| Formula | Case | Method | Remark | C_Q(⁷¹Ga) [MHz] |
|---|---|---|---|---|
| low-density a-InGaZnO4 (ρ = 4.75 g/cm³) | Ga atom (bonded to 4 O; 2.83 Å from the defect) at interstitial H (charge -1; as a hydroxyl; nearest metals In at 2.7 Å, In at 2.8 Å, In at 2.8 Å, Ga at 2.8 Å and Ga at 2.9 Å) | LAK on r2SCAN geometries | such values missed their lab check; a learned potential made the glass; it may ionize in a larger cell; metals trap two of the electrons, and in HSE06 such forms are almost never as stable as charge +1; includes a lasting rearrangement of the glass; the sign means little, as η is near 1 | 16.7 |